1. elementary step cyclo[C(O)CCHCHCHCH]* + O* -> cyclo[C(O)CCCHCHCH]* + OH* on the Ir(100) surface: harmonic transition-state theory on rev-vdW-DF2 (remark: this method missed its lab check on barriers; the barrier may be too low, as DFT didn't follow the whole path) log10 of the forward rate constant in s⁻¹ at 200 °C, per site at unit coverages 3.2, log10 of the forward rate constant in s⁻¹ at 300 °C, per site at unit coverages 4.9, log10 of the forward rate constant in s⁻¹ at 400 °C, per site at unit coverages 6.1, log10 kb (s⁻¹ per site, unit coverages) at 300 °C 3.6
2. tungsten [Pm-3n, cubic], lanthanum substitutional, lowest-energy inequivalent site: optB86b-vdW on r²SCAN geometries (remark: not checked against measurements) La defect formation energy (reference: elemental bulk La) 4.39 eV
3. gas-phase dissociation La(NH2)(NEtMe)2 → La(NEtMe)2 + NH2: B2GP-PLYP-D3(BJ)//ωB97X-D3(BJ) (remark: not checked against measurements) BDE(0 K) 4.01 eV
4. amorphous Y2O3, one triplet O2 molecule, at one cell's bottleneck, centred 1.6 Å from the nearest atom of the undisturbed glass, closest contact O to O 2.18 Å, at the transition state: r²SCAN+rVV10 (remark: a learned potential made the glass; bonds of the glass change; the search can miss sites where the gas takes an electron or reacts; for the intact gas, which may also react with the glass; the gas reacts beyond the saddle; counted from a lower form of the glass; the gas is partly an ion, which semilocal DFT favours; some of the gas's spin passes to the glass; one of the path's saddles is unconfirmed, so the barrier may be too low; a lower path may be missing) harmonic wavenumber ν̃ of the highest-frequency guest mode in a rigid glass matrix 1190 cm^-1, harmonic wavenumber ν̃ of the 2nd highest guest mode in a rigid glass matrix 400 cm^-1, 3rd highest harmonic vibrational wavenumber of the guest in the rigid glass 380 cm^-1, 4th highest harmonic vibrational wavenumber of the guest in the rigid glass 300 cm^-1, 5th highest harmonic vibrational wavenumber of the guest in the rigid glass 280 cm^-1
5. rock-salt AlN co-doped with 12.5 at.% Be and 12.5 at.% Ti (cation basis), zero stress, one Al36Be6Ti6N48 special quasirandom structure (SQS): r²SCAN (remark: the same calculation in r2SCAN+rVV10 missed its lab check) energy relative to the wurtzite phase 266.5 meV per formula unit
6. amorphous In-Ga oxide (In:Ga = 1:1), O atom (bonded to 3 Ga; 3.85 Å from the defect) at an O vacancy with one H 2.1 Å away (charge -1; as H on metal; the missing O was bonded to 3 Ga; the metals nearest to the vacant site are Ga at 1.7 Å, In at 1.7 Å, Ga at 2.7 Å, Ga at 3.3 Å and Ga at 3.4 Å): r²SCAN (remark: not checked against measurements; a learned potential made the glass; metals trap two of the electrons, and in HSE06 such forms are almost never as stable as charge +1; includes a lasting rearrangement of the glass; without the cell's charged background, about 0.2 eV higher per unit of positive charge; with the core hole its sign may differ) initial-state O 1s binding energy relative to the average for oxygen in the defect-free film -0.27 eV, defect-induced initial-state shift in the O 1s binding energy of the same atom -0.03 eV
7. amorphous InGaZnO4 with a surface OH density of 6.9 nm⁻², C atom (in C5H14NOSn; bonded to 3 H and N; one of 2 alike) of the adsorbed product of the step O-Sn(iPr)(NMe2)2* + H2O → O-Sn(iPr)(NMe2)(OH)* + HNMe2 (earlier: Sn(iPr)(NMe2)3 binds at O-H and loses NMe2 as HNMe2), surface concentration Γ = 0.86 nm⁻²: r²SCAN on r²SCAN+rVV10 geometries (remark: one small patch, and a learned potential made the glass; the surface is metastable, as it has a lower form; the product may have lower forms) ground-state partial charge on C from Bader analysis 0.31 e, atoms-in-molecules (AIM) charge on C with the core vacancy present and its charge counted -0.78 e, Bader electron gain ΔN of the adsorbate in response to core ionization (overestimates the transferred charge) 0.16, max–min spread in initial-state C 1s chemical shifts among like atoms 0.30 eV
8. AlN(11-20) slab, otherwise clean, reaction H2O(g) + C2H5* → OH* + C2H6(g) (exchange with a surface group; the molecule's H atom bonds to the surface group's C atom, and the rest of the molecule stays on the surface) at a surface Al atom, a neighbouring N is H-terminated, 1.07 nm² supercell: rev-vdW-DF2//r²SCAN+rVV10 (remark: not checked against measurements) reaction energy from separated reactants to separated products -1.57 eV
9. gas-phase dissociation Te(NH2)(OtBu) → Te(NH2) + OtBu: B2GP-PLYP-D3(BJ)//ωB97X-D3(BJ) (remark: not checked against measurements) BDE(0 K) 2.43 eV
10. amorphous phase of Si2N2O, reaction Si-N + HCl → Si-Cl + H-N of one molecule with one Si-N bond, representative scissile bond of 1.7 Å, attacked Si center 4-fold coordinated by N, departing N 3-fold by Si, angled 111° and 116° from that bond: r²SCAN on r²SCAN+rVV10 geometries (remark: the same calculation in r2SCAN+rVV10 missed its lab check on reaction energies; a learned potential made the glass; the molecule splits at another bond first; the attacked bond doesn't fully break) ΔrE relative to the infinitely separated molecule and glass, negative if exoergic 1.19 eV
11. aqueous conversion of [Ce(C6H5O3)(H2O)6]²⁺ (dodecahedral, doublet, ligand bound by 1 carbonyl O and 1 phenolic O) to [Ce(C6H5O3)(H2O)7]²⁺ (dodecahedral, doublet, ligand bound by 1 phenolic O), balanced by liquid water; ligand, in any protonation state: maltolate: ωB97M-V/SMD//B3LYP-D4 with no outer waters (remark: not checked against measurements) standard Gibbs free energy change at 25 °C 22.6 kJ/mol
12. monoclinic HfO2 [P21/c], C on O's site next to a vacancy of O, on the O site with 4 Hf neighbours at a mean 2.20 Å and the O site with 3 Hf neighbours at a mean 2.08 Å, net spin 0 μB at charge +2 and 1 μB at charge +1, in a metastable form at charge +2: HSE (remark: one charge is never the lowest (negative U)) double donor level (2+/+) above Ev 1.92 eV, double donor level (2+/+) below Ec 3.80 eV
13. amorphous In-Ga-Zn-O (In:Ga:Zn = 1:2:1), O atom (neighbours Ga at 1.85 Å (which has 4 O), Ga at 1.86 Å (4 O), Zn at 2.03 Å (4 O); 3.43 Å from the defect) at an O vacancy (charge 0; the missing O was bonded to 1 In, 1 Ga and 1 Zn; nearest metals In at 1.3 Å, Ga at 1.7 Å, Zn at 3.2 Å, In at 3.4 Å and Zn at 3.5 Å), broadening = 1 eV, energy calibrated to expt. ZnO peak: r²SCAN with a full core hole (remark: such values missed their lab check; a learned potential made the glass; includes a lasting rearrangement of the glass) O K-edge onset energy (σ = 0.25 Mb) 532.45 eV, absorption-weighted mean photon energy ⟨E⟩ at the O K edge from 528 to 548 eV 538.61 eV, position of the 1st of 2 absorption peaks at the O K edge 534.1 eV, absorption peak position E_peak at the O K edge (peak 2 of 2) 538.5 eV
14. tetragonal ZrO2:Si,Ti (P42/nmc, 6.25% Si and 6.25% Ti relative to all cations), zero stress, one Zr28Si2Ti2O64 special quasirandom structure (SQS): HSE06 on r²SCAN+rVV10 geometries (remark: the same calculation in r2SCAN+rVV10 missed its lab check; the monoclinic phase is strongly distorted) energy above the monoclinic phase 16.1 meV per formula unit
15. polar-oriented GaN with Si3N4 overlayers, N atom (bonded to 3 Si at 1.71 to 1.80 Å; 0.0 Å from the defect's centre; 3.2 Å into the amorphous Si3N4 from the interface at the Ga face (0001) of GaN) at an N dangling bond (backed by two Si) (charge -1; 3.2 Å into the amorphous Si3N4 from the interface at the Ga face (0001) of GaN) in a stack: HSE06 ΔSCF (remark: atoms' shifts narrowly missed their lab check; one small model of the interface; the defect has rebonded away from its first site) ΔEB(N 1s) relative to the same atom in the defect-free system -0.97 eV
16. SiCl on Ru/Si-terminated RuSi(110) (CsCl type) with 14.4 Si/nm² precoverage, A = 0.97 nm²: r²SCAN+rVV10//rev-vdW-DF2 (remark: the same calculation in rev-vdW-DF2 missed its lab check on clean surfaces; the surface itself rearranges; an adsorbed state may be short-lived) E_form (ref. SiH4(g), HCl(g), H2(g)) -1.15 eV, adsorption energy penalty vs. the clean surface (positive = weaker binding) 0.43 eV
17. bare tetragonal SrTiO3(001), SrO-ended, ordered monolayer of the carboxylic acid C7H6O2 (R-COOH → RCOO* + H*, R = phenyl, H* on a surface anion), coverage 2.2 molecules nm⁻², 2 per surface cell: rev-vdW-DF2 avg. no. of bonds to substrate 2.5 per molecule, average length of the bonds between the molecule's oxygen and surface strontium 2.50 angstrom, C(molecule)–Sr(surface) bond length 3.24 angstrom
18. SiO2 glass with six Si atoms per OH group (represented by Si36O75H6), reaction Si-OH + CH3OH → Si-OCH3 + H2O of one molecule with one Si-OH bond, at one typical 1.61 Å bond of the attacked SiO4 unit, leaving O attached to 1 H and 1 Si, its other bond at 123° to this one: PBE0-D3(BJ) on r²SCAN+rVV10 geometries (remark: barely checked against measurements; the glass is a bond-switching model; probably about 0.2 eV too low, to judge by coupled cluster on molecules) ΔE‡ (relative to the separated gas molecule and glass) 1.14 eV
19. pristine Si(100) in the p(2×2) asymmetric-dimer structure, band of the antisymmetric Si-C stretch of CH3 bonded to Si (mixed with the rock of CH3 bonded to Si; 2 modes per cell) at the reacting site after the step SiMe3(NMe2) → SiMe3* + NMe2*, simulation cell of 1.2 nm²: r²SCAN+rVV10 (remark: the product may have lower forms) harmonic vibrational frequency (intensity-weighted average) 689 cm^-1, harmonic vibrational frequency upon H-to-D isotopic substitution 543 cm^-1
20. tantalum hemicarbide [P-3m1, trigonal], chlorine trapped by the carbon vacancy, Cl coordinated by 6 Ta, vacancy formation energy included, Cl referenced to Cl2 gas and removed C to elemental C: r²SCAN (remark: not checked against measurements) solution energy without ZPE correction 4.64 eV, dissolution energy including zero-point vibrational energy 4.70 eV
21. amorphous indium-gallium oxide (3:1 In:Ga), O atom (bonded to 4 In; 3.04 Å from the defect) at an O vacancy with one H 2.3 Å away (charge -1; as H on metal; the missing O was bonded to 4 In; the metals nearest to the vacant site are Ga at 1.6 Å, In at 2.2 Å, In at 2.3 Å, In at 2.6 Å and In at 3.7 Å): r²SCAN (remark: not checked against measurements; a learned potential made the glass; it may ionize in a larger cell; metals trap two of the electrons, and in HSE06 such forms are almost never as stable as charge +1; without the cell's charged background, about 0.2 eV higher per unit of positive charge; with the core hole its sign may differ) initial-state O 1s binding energy relative to the average for oxygen in the defect-free film 0.63 eV, defect-induced initial-state shift in the O 1s binding energy of the same atom 0.11 eV
22. β-Si3N4(0001) with NH2 and NH coverages of 6.0 and 6.0 nm⁻², band of the N-H stretch of hydrogen-bonded NH2 bonded to Hf and Si (one mode per cell) at the reacting site before the step N-HfCl3* + N2H4 → N-HfCl2(NHNH2)* + HCl (earlier: HfCl4 binds at N-H and loses Cl as HCl), simulation cell of 1.5 nm²: r²SCAN+rVV10 (remark: such values missed their lab check in r2SCAN+rVV10; rough for a hydrogen-bonded group) anharmonic wavenumber estimated from a Morse potential 3144 cm^-1
23. Al(CH3)3/Al-terminated Al3Ti(110) with an Br precoverage of 8.6 nm⁻², A = 1.4 nm²: r²SCAN+rVV10//rev-vdW-DF2 (remark: the same calculation in rev-vdW-DF2 missed its lab check on clean surfaces; the surface itself rearranges; the layer rearranges into a lower form than its reference; an adsorbed state may be short-lived; it may split as it lands; the layer has a lower arrangement that the search missed; may include a further rebuilding of the surface) Ead (negative = bound) -0.51 eV
24. reaction Co(Me-amd)2* → Co(Me-amd)* + Me-amd* on Si-terminated CoSi2(111) precovered with 8.1 Cl per nm², 1.49 nm² cell, Me-amd: N,N'-dimethylacetamidinate: rev-vdW-DF2 (remark: this method missed its lab check on clean surfaces' barriers; the surface itself rearranges; includes a transfer of charge that depends on the cell, and is probably overstated; the layer rearranges into a higher form than its reference, and a lower one may exist; only an estimate, as no saddle converged) forward activation barrier from the adsorbed reactant 3.02 eV